First-principles data

beta-Si₃N₄ (No. 176), C atom occupying a Si lattice site (C_Si) by r²SCAN => transition level above valence band (+1/0) -0.01 eV, transition level above valence band (0/-2) 3.59 eV